When Hf1 Se4 Ti1 (#7) is calculated with DFT-HSE06, the density is 7.034 g/cm³, the mean distance to the nearest neighbour is 2.554 Å, the lattice constant a is 6.304 Å, the lattice constant b is 6.243 Å, the lattice constant c is 6.505 Å and the β of the conventional cell is 90.54 °.

We ran DFT-HSE06 on Al4GaN3As2 (P1) and found that its density is 4.241 g/cm³, its mean distance to the nearest neighbour is 2.020 Å, its lattice constant a is 4.890 Å, its lattice constant b is 5.906 Å, its lattice constant c is 5.997 Å and its mean distance from Ga to its 2 nearest neighbours is 2.031 Å.

We ran DFT-PBEsol on MgCdGa7 (Imm2) and found that its density is 6.313 g/cm³, its mean distance to the nearest neighbour is 2.917 Å, its lattice constant a is 4.108 Å, its lattice constant b is 8.973 Å, its lattice constant c is 8.916 Å and its mean distance from Cd to its 12 nearest neighbours is 2.970 Å.

We ran DFT-r2SCAN on Rh21Ni2Pt (Immm) and found that its density is 12.59 g/cm³, its mean distance to the nearest neighbour is 2.655 Å, its lattice constant a is 5.365 Å, its lattice constant b is 7.567 Å, its lattice constant c is 16.08 Å and its mean distance from Pt to its 12 nearest neighbours is 2.708 Å.

When Ba4 In3 Mg1 Sr8 (#107) is calculated with DFT-r2SCAN, the density is 3.514 g/cm³, the mean distance to the nearest neighbour is 3.711 Å, the lattice constant a is 8.478 Å, the lattice constant c is 21.29 Å, the mean distance from Mg to its 8 nearest neighbours is 3.649 Å and the mean distance from In to its 8 nearest neighbours is 3.582 Å.

We ran DFT-HSE06 on Ba1 H3 N3 Sr5 (#157) and found that its density is 4.252 g/cm³, its mean distance to the nearest neighbour is 2.601 Å, its lattice constant a is 6.502 Å, its lattice constant c is 6.618 Å, its mean distance from Ba to its 6 nearest neighbours is 2.821 Å and its mean distance from Sr to its 6 nearest neighbours is 2.719 Å.

When Cd3 S2 Se1 Te3 Zn3 (#8) is calculated with DFT-HSE06, the density is 5.304 g/cm³, the mean distance to the nearest neighbour is 2.526 Å, the lattice constant a is 14.21 Å, the lattice constant b is 4.269 Å, the lattice constant c is 12.07 Å and the β of the conventional cell is 115.1 °.

When Co6 Ir3 Rh1 Ru4 (#6) is calculated with DFT-PBEsol, the density is 13.64 g/cm³, the mean distance to the nearest neighbour is 2.537 Å, the lattice constant a is 4.553 Å, the lattice constant b is 2.629 Å, the lattice constant c is 14.70 Å and the β of the conventional cell is 95.94 °.